Task: estimate the HSE06 hybrid DFT result for a Si vacancy near the interface of nitrided SiO2 on the polar faces of 4H-SiC (3.2 Å into the 4H-SiC from interface 1, the Si face, (0001), of 4H-SiC against nitrided SiO2, at a site bonded to 4 C) (remark: one site in one model; shallow levels aren't counted; the defect moves or rebonds away from this site; its rebonding leaves an atom further out short of a bond; a broken-symmetry spin state).
Answer: trap charge state in equilibrium with EF at Ev of 4H-SiC 2 e and most stable charge state when EF lies at the CBM of 4H-SiC -3 e